r2SCAN+rVV10 run on B2 IrAl (space group Pm-3m) finished: (V − V_rev-vdW-DF2)/V_rev-vdW-DF2 for the relaxed structures = -1.9 %
ωB97M-V//ωB97X-D3(BJ) run on the gas-phase dissociation CuMe2⁺ (rearranged) → CuMe⁺ + CH3 (remark: not checked against measurements; the double hybrid and the other functionals disagree) finished: reaction energy for dissociation at 0 K = 3.46 eV
ωB97M-V//r2SCAN+rVV10 run on a-Al2O3 (7.2 OH/nm²), H2O adsorbed on a full inhibitor layer of (dimethylamino)trimethylsilane (bound by SiMe3(NMe2) + H* → SiC3H9* + C2H7N; 2.7 per nm²), A = 1.11 nm² per cell (remark: r2SCAN+rVV10 missed its lab check on layers' densities and losses; one patch of a glass that a learned potential made; the slab has a lower form) finished: adsorption energy for molecular (undissociated) adsorption, negative if favorable = -0.89 eV
RPBE on r2SCAN geometries run on Ru (space group P6_3/mmc, no. 194), Sc replacing Ru at the I2 fault, (0001) plane, (remark: not checked against measurements) finished: segregation energy at the site closest to the fault plane (negative = bound) = -0.555 eV
DFT-PBEsol run on cubic BP, chromium-on-boron substitution (CrB), defect charge +1, spin magnetic moment 2 μB (remark: from a small supercell, whose images affect the defect strongly) finished: Cr–P distance to the 4 nearest P neighbors = 2.18 Å, longitudinal force constant ΦL(Cr–P) for the 4 P atoms nearest to Cr = 14.3 eV/Å²
r2SCAN+rVV10 run on B-substituted Pbca Hf0.5Zr0.5O2 (antipolar orthorhombic), B/(all cations) = 6.25%, compensating O vacancy site fraction = 1.56%, cell and ions relaxed to zero stress, single Hf15Zr15B2O63 SQS cell finished: effective coordination number (ECN) of B = 3.0, average length of bonds to B = 1.388 Å, effective coordination number (ECN) of Hf = 6.6, average length of bonds to Hf = 2.123 Å, effective coordination number (ECN) of Zr = 6.7, average length of bonds to Zr = 2.144 Å
RPBE on rescaled PBEsol geometries run on Nb (space group Im-3m, no. 229), ledge along [1-11] on the (110)-oriented surface, no reconstruction, monolayer-high, from the (6 5 -1) vicinal surface with 14.8 Å wide terraces (remark: the same calculation in r2SCAN+rVV10 missed its lab check) finished: energy to form one repeat length of step edge = 378 meV, ledge energy per unit length = 130.8 meV/Å
DFT-r2SCAN run on SiC (space group P6_3mc, no. 186), brittle cleavage parallel to the (0001) crystallographic plane, 4H phase (remark: this method missed its lab check; may depend on the slab's thickness; leaves out plastic flow and lattice trapping) finished: Griffith fracture toughness K_Ic = 1.87 MPa m^0.5
HSE06 ΔSCF on r2SCAN geometries run on non-crystalline In–Ga–Zn oxide with [In]:[Ga]:[Zn] = 1:1:4, Ga atom (with a share of the trapped electrons; neighbours O at 1.88, 1.92 and 2.00 Å; nearest metal In at 2.82 Å; 1.39 Å from the defect) at an O vacancy (charge 0; the missing O was bonded to 1 In, 1 Ga and 1 Zn; nearest metals Ga at 1.4 Å, In at 1.8 Å, Zn at 2.5 Å, In at 3.5 Å and In at 3.5 Å) (remark: not checked against measurements; a learned potential made the glass) finished: Ga 2p binding energy relative to the average for gallium in the defect-free film = -0.39 eV
transition-state theory on r2SCAN+rVV10 run on single Ru atom adsorbed on clean WC(0001) with W as the outermost layer (remark: this method missed its lab check on barriers) finished: hopping rate per path in the easiest direction at 25 °C = 680 s⁻¹, hopping rate per path in the easiest direction at 100 °C = 63000 s⁻¹, hopping rate per path in the easiest direction at 250 °C = 1.1e+07 s⁻¹, hopping rate per path in the easiest direction at 400 °C = 1.9e+08 s⁻¹
r2SCAN on HSE06 geometries run on alpha-quartz SiO2, nitrogen-on-oxygen substitution (NO), charge +1, spin 1, about C1 symmetry, nucleus: O with 2 Si at 1.58 to 1.63 Å, 2.67 Å from the atom with the most spin (remark: HSE06, which gave the structure, may spread the hole too far) finished: eQV_zz/h at the ¹⁷O nucleus = -5.01 MHz, N↑ − N↓ in the atom's Voronoi cell = 0.051 electrons
DFT-r2SCAN run on Mn substituting for Cu at the (112)[1-10] symmetric tilt grain boundary in θ-CuAl2, 1.21 solute atoms per nm² (remark: may include another fault beside the boundary; a lower structure may exist) finished: closest Mn-Al approach = 2.49 Å, closest Mn-Cu approach = 2.52 Å, change in grain boundary normal expansion with respect to the clean boundary = 0.00 Å
r2SCAN-D4//ωB97X-D3(BJ) run on dissociative electron ionisation of isolated InH3(OH2) (products: InH3, H2O⁺, 2 e⁻) (remark: not checked against measurements) finished: thermochemical onset at 0 K = 12.82 eV
PBEsol on HSE06 geometries run on monoclinic HfO2 (space group P2_1/c, no. 14), nitrogen-fluorine pair (N_O–F_i), charge -1, spin 1/2, on the O site with 3 Hf at a mean 2.08 Å, about C1 symmetry, nucleus: O with 4 Hf at 2.12 to 2.29 Å, 2.65 Å from the atom with the most spin (remark: this charge is never the stable one) finished: a_iso(¹⁷O) = -11.7 MHz, anisotropic ¹⁷O hyperfine coupling constant b (A∥ = a + 2b) = -4.25 MHz, eQV_zz/h at the ¹⁷O nucleus = -0.87 MHz, N↑ − N↓ in the atom's Voronoi cell = 0.026 electrons
rev-vdW-DF2 run on reaction MoH2Cp2* → MoH2(cyclo[CCHCHCHCH])(Cp)* + H* on Mo(110) precovered with 11.4 O per nm², in-plane cell area 1.75 nm² (remark: this method missed its lab check on clean surfaces' barriers; the layer has a lower arrangement that the search missed; the barrier may be far too high, as the path may not begin at the reactant's lowest pose; the layer rearranges into a higher form than its reference, and a lower one may exist) finished: transition-state energy relative to the adsorbed reactant = 1.38 eV, Ea,app (from the gas-phase reactant) = -0.60 eV
r2SCAN-D4//ωB97X-D3(BJ) run on gas-phase dissociative electron attachment e⁻ + GaMe3(PMe3) → GaMe2(PMe3) + CH3⁻ (remark: not checked against measurements) finished: thermochemical onset at 0 K = 3.08 eV
HSE06-D3(BJ)//r2SCAN+rVV10 run on a-Si3N4 surface bearing 4.3 NH2 groups and 4.3 NH groups per nm², reaction [C5HF6O2]* + HfCp(NMe2)3 → NMe2* + [C5HF6O2]Hf(C5H5)(NMe2)2 (HfCp(NMe2)3 = (cyclopentadienyl)tris(dimethylamido)hafnium) at a full inhibitor layer of hexafluoroacetylacetone (enol) (bound by Hhfac + NH2* → C5HO2F6* + NH3; 1.7 per nm²), less one molecule per cell,, A = 1.16 nm² per cell (remark: not checked against measurements; its edge-sharing tetrahedra may be unusually reactive; one patch of a glass that a learned potential made; other bonds change too; the slab has a lower form) finished: final-state energy with products adsorbed, relative to reactants at infinite separation = -1.62 eV, net reaction energy with reactants and products at infinite separation = -0.68 eV
PBE0-D3(BJ) on r2SCAN+rVV10 geometries run on glassy HfSiO4, one N2 molecule, lowest-energy interstitial site of one cell, centre 2.74 Å from the nearest pristine host atom, shortest contact with the host N···O 2.69 Å (remark: not checked against measurements; a learned potential made the glass) finished: E(host + dissolved gas) − E(host) − E(free gas) = 0.01 eV
PBEsol on r2SCAN+rVV10 geometries run on substitutional La on the Hf site with a paired O vacancy at the 180° domain boundary on the (010) plane in polar Pca2₁ HfO2, tetragonal order retained and polar layers in registry across the DW, defect charge +1, sites (0, 0, 0) and (0.25, -0.25, 0.25) of the nonpolar reference cell, O site coordination 3, 1 pair/53 Å² of DW, DW propagation by intra-tetrahedral O displacement (remark: not checked against measurements) finished: domain-wall motion barrier without the defect, for the same wall area = 0.234 eV
HSE06-D3(BJ)//r2SCAN+rVV10 run on otherwise clean Ge(001)-2×1 with an in-plane strain of −3.0%, reaction H* + H* → H2(g) (recombinative desorption) at neighbouring atoms of two dimers in one row (Ge-H and Ge-H), A = 2.41 nm² per surface cell (remark: not checked against measurements; a state with two lone dangling bonds may have a lower, spin-polarized form) finished: energy change of reaction, final state = separated products = 0.72 eV, reaction energy ΔE before by-product desorption, products adsorbed = 0.96 eV
DFT-r2SCAN run on low-density amorphous InGaZnO4 (5.24 g/cm³), O atom (bonded to 3 Ga; 3.20 Å from the defect) at an O vacancy (charge +2; the missing O was bonded to 1 In, 1 Ga and 1 Zn; nearest metals In at 2.6 Å, Zn at 2.9 Å and Zn at 3.4 Å) (remark: such values missed their lab check; a learned potential made the glass; includes a lasting rearrangement of the glass) finished: C_Q(¹⁷O) = 4.14 MHz, EFG asymmetry parameter η = 0.59
RPBE run on full-Heusler Pd2LiGe (remark: the lattice has imaginary phonons at 295 K in one or more functionals) finished: unit-cell parameter a = 6.138 Å [expt.: a = 6.01 Å (Heusler (L2_1A type), X-ray diffraction)]
r2SCAN+rVV10 with HSE06 band edges run on AlSb (space group F-43m), Cl on Sb's site (remark: spin-orbit coupling matters here, and is left out) finished: transition level (+2/0) above Ev = 0.72 eV, transition level (+2/0) below Ec = 1.03 eV
r2SCAN+rVV10 run on Ga-substituted polar orthorhombic Hf0.5Zr0.5O2 with Ga on 6.25% of cation sites and 1.56% of the O sites vacant to compensate it, epitaxially strained to the (001) plane of the polar phase at -2% biaxial strain, in its own lowest-energy orientation, single Hf15Zr15Ga2O63 SQS finished: mean Bader net atomic charge on gallium = 2.01 e, mean Bader net atomic charge on hafnium = 2.73 e, mean Bader net atomic charge on zirconium = 2.68 e, mean Bader net atomic charge on oxygen = -1.35 e
r2SCAN+rVV10 run on 12.5% Ce-substituted polar orthorhombic HfO2 (Pca21) with layer-by-layer dopant filling of adjacent cation planes normal to a, Hf28Ce4O64 supercell, zero stress finished: Z*(Ce), mean = 5.48 e, Z*(Hf), mean = 5.27 e, Z*(O), mean = -2.65 e
CCSD(T)//PBE0-D3(BJ) run on gas-phase reaction TiCpH(OMe)2 → TiCp(OMe) + MeOH (remark: not checked against measurements) finished: reaction enthalpy change, ΔH_rxn (298 K) = 250.9 kJ/mol
RPBE-D3//r2SCAN+rVV10 run on HfCp(NMe2)3 adsorbed on bare Si0.5Ge0.5(100), with buckled dimers (p(2×2)), adsorbed without dissociation, 0.82/nm² (remark: the same calculation in r2SCAN+rVV10 missed its lab check; partly dissociated, with a bond stretched by over 18%; one random arrangement of the alloy; at best metastable, as a reacted form is lower in r2SCAN+rVV10) finished: electronic adsorption energy ΔE_ads, exothermic negative = -1.63 eV
DFT (LDA) run on Al-substituted polar orthorhombic ZrO2 with Al on 6.25% of cation sites and 1.56% of the O sites vacant to compensate it, epitaxially strained to the (001) plane of the polar phase at -2% biaxial strain, in its own lowest-energy orientation, single Zr30Al2O63 SQS (remark: not checked against measurements) finished: shortest edge length of the pseudo-cubic unit cell = 4.900 Å, intermediate pseudo-cubic cell parameter = 5.086 Å, longest pseudocubic lattice constant = 5.209 Å
transition-state theory on rev-vdW-DF2//r2SCAN+rVV10 run on bare W(110), reaction Mo(MeCp)(CO)2(NO) → Mo(MeCp)(CO)(NO)* + CO* (Mo(MeCp)(CO)2(NO) = dicarbonyl(methylcyclopentadienyl)(nitrosyl)molybdenum) at a full inhibitor layer of acetic acid (bound by AcOH → C2H3O2* + ½ H2; 7.4 per nm²), 1.48 nm² cell, gas at 10 Pa (remark: not checked against measurements; the inhibitors move aside, over an unknown barrier; with estimated vibrations) finished: decadic logarithm of the rate coefficient in s⁻¹ for reaction out of the adsorbed state at 250 °C = -10.8
DD-r2SCAN run on diamond cubic Si (space group Fd-3m, no. 227), bismuth-hydrogen pair (Bi_Si–H_i), energetically preferred configuration in each charge state finished: relaxation volume ΔV_rel of the 0 charge state = 16.9 Å^3, slope of the defect formation energy versus biaxial strain in the (001) plane (tensile positive) for charge state 0 = -132 meV/%, strain sensitivity of the defect formation energy under [110] uniaxial tensile stress, signed minimum over orientations (q = 0) = -69 meV/%, strain derivative of the defect formation energy for uniaxial stress along [110] (tensile strain positive), charge state 0, maximum over defect orientations = -55 meV/%
B2GP-PLYP-D3(BJ)//ωB97X-D3(BJ) run on gas-phase dissociative ionization e⁻ + SnMe3(CF3) → SnMe2(CF3)⁺ + CH3 + 2 e⁻ (remark: not checked against measurements) finished: thermochemical onset at 0 K = 10.08 eV
TASK run on defect complex of an oxygen vacancy and an added nitrogen atom near the a-Al2O3/a-InGaZn4O7 heterointerface, a-Al2O3 side of interface 2, d = 0.4 Å (remark: one site in one model; a metastable level in HSE06; the same calculation in HSE06 missed its lab check) finished: Et − Ev (+1/0), a-InGaZn4O7 = 0.40 eV, Et − Ev (0/-1), a-InGaZn4O7 = 0.57 eV